Within r²SCAN+rVV10, a Cl atom (bonded to Ti; one of 2 alike) of intact adsorbed TiCl4 on hydroxylated monoclinic ZrO2(-111), with 4.5 bridging OH per nm² (coverage 0.75 per nm²) (remark: a bond of the surface opens) is found to have a bond length Cl-Ti of 2.26 Å and a height above the adsorbate-free surface's top heavy atom of 3.4 Å.
Within LAK on r²SCAN geometries, a Zn atom (bonded to 4 O; 2.88 Å from the defect) at interstitial H (charge -1; as H on metal; nearest metals In at 1.9 Å, In at 2.1 Å, Zn at 2.7 Å, Zn at 2.9 Å and In at 3.1 Å) in amorphous 5:1:6 indium-gallium-zinc oxide (remark: such values missed their lab check; a learned potential made the glass; usually not the lowest form at this charge; the sign means little, as η is near 1) is found to have a quadrupole coupling C_Q of ⁶⁷Zn of 18.6 MHz.
Within PBEsol, the band of the Si-O stretch of OH bonded to Hf and Si (one mode per cell) at the reacting site after the step O-HfCl3* + glycol → O-HfCl2(OCH2CH2OH)* + HCl (earlier: HfCl4 binds at O-H and loses Cl as HCl) on low-cristobalite SiO2(101) (single-silanol coverage: 4.9 nm⁻²) (1.6 nm² supercell) (remark: such values missed their lab check in r2SCAN+rVV10; another conformer than in r2SCAN+rVV10; the product may have lower forms) is found to have a harmonic wavenumber of 804 cm-1.
The reaction NH3 → NH2* + H* (dissociative adsorption) on uncovered MgO(100) surface (surface cell area 1.41 nm²) was studied in rev-vdW-DF2//r²SCAN+rVV10 (remark: r2SCAN+rVV10 missed its lab check on barriers; the products lie above the transition state; the saddle covers only part of the step; the saddle may be that of another motion), where its activation barrier (from the start of the path) equals 0.00 eV and its transition-state energy (relative to the separated reactants) equals -0.22 eV.
A Ga atom (bonded to 4 O; 3.00 Å from the defect) at interstitial H (charge +1; as a hydroxyl; nearest metals Ga at 2.5 Å, In at 2.5 Å, Ga at 2.7 Å, In at 2.7 Å and Ga at 3.0 Å) in amorphous In-Ga oxide (In:Ga = 3:1) was studied in LAK on r²SCAN geometries (remark: such values missed their lab check; a learned potential made the glass; includes a lasting rearrangement of the glass), where its quadrupole coupling C_Q of ⁷¹Ga equals 12.3 MHz.
Within PBEsol, ruthenium metal (Ru) [Fm-3m] ([100] compression with full transverse and shear relaxation) (remark: past the first instability in r2SCAN) is found to have a true compressive stress (at 10% compressive strain) of 41.7 GPa, a true compressive stress (at 12% compressive strain) of 47.6 GPa, a true compressive stress (at 14% compressive strain) of 50.3 GPa, a true compressive stress (at 15% compressive strain) of 50.4 GPa, a true compressive stress (at 15.5% compressive strain) of 49.7 GPa and a true compressive stress (at 16% compressive strain) of 47.7 GPa.
The Mn interstitial in ZB gallium(III) arsenide (q = +2, S = 5/2, without phonon–carrier scattering, n_def = 1×10²⁰ cm⁻³) was studied in r²SCAN + T-matrix and Boltzmann transport (remark: this method missed its lab check on dopants that give free carriers; the defect's scattering is probably a little low; leaves out scattering by the defect's spin or reorientation), where its lattice thermal conductivity at 300 K (free paths limited by boundaries to 20 nm) equals 5.75 W/(m K), its lattice thermal conductivity at 300 K (free paths limited by boundaries to 100 nm) equals 11.7 W/(m K) and its lattice thermal conductivity at 300 K (free paths limited by boundaries to 1000 nm) equals 21.2 W/(m K).
Within HISS, interstitial hydrogen close to the interface between SiO2 and GaN(1-100) (on the a-SiO2 side, 4.6 Å from interface 1, bonds: 1 O at charge +1, 1 Si at charge -1) (remark: one site in one model; one charge is only metastable; its depth differs with its charge; the same calculation in HSE06 missed its lab check) is found to have a transition level above valence band of GaN (+1/0) of 4.88 eV.